{"formula": "B2 NiGa", "sg": "Pm-3m", "xc": "PBEsol", "modulus of elasticity in shear [GPa]": 49, "E-modulus [GPa]": 135}
{"formula": "monoclinic CuAsTeSe", "sg": "C2/m", "xc": "r2SCAN+rVV10", "modulus of elasticity in shear [GPa]": 19, "E-modulus [GPa]": 48}
{"formula": "hexagonal ScVC₂", "sg": "P6₃/mmc", "xc": "r2SCAN", "modulus of elasticity in shear [GPa]": 151, "E-modulus [GPa]": 367}
{"formula": "monoclinic La₂ThGeNb₂O₁₂", "sg": "C2/c", "xc": "r2SCAN", "modulus of elasticity in shear [GPa]": 49, "E-modulus [GPa]": 133}
{"formula": "cubic CoO₂", "sg": "Pa3̄", "xc": "r2SCAN", "modulus of elasticity in shear [GPa]": 183, "E-modulus [GPa]": 456}
{"formula": "Ti3AlN", "sg": "Cmcm", "xc": "r2SCAN", "modulus of elasticity in shear [GPa]": 111, "E-modulus [GPa]": 268}
{"formula": "cubic Cs₄CdTe₃", "sg": "P2₁3", "xc": "r2SCAN+rVV10", "modulus of elasticity in shear [GPa]": 3, "E-modulus [GPa]": 8}
{"formula": "trigonal Sr₆CaY₂O₉", "sg": "P3̄1m", "xc": "r2SCAN+rVV10", "modulus of elasticity in shear [GPa]": 71, "E-modulus [GPa]": 177}
{"formula": "Sc2N4Te", "sg": "Fd-3m", "xc": "r2SCAN", "modulus of elasticity in shear [GPa]": 112, "E-modulus [GPa]": 281}
{"formula": "orthorhombic Ba₂PbBi₂", "sg": "Immm", "xc": "r2SCAN+rVV10", "modulus of elasticity in shear [GPa]": 20, "E-modulus [GPa]": 50}
{"formula": "cubic PtSeS", "sg": "F4̄3m", "xc": "r2SCAN+rVV10", "modulus of elasticity in shear [GPa]": 27, "E-modulus [GPa]": 71}
{"formula": "tetragonal NiAlSi", "sg": "P4/nmm", "xc": "r2SCAN", "modulus of elasticity in shear [GPa]": 60, "E-modulus [GPa]": 159}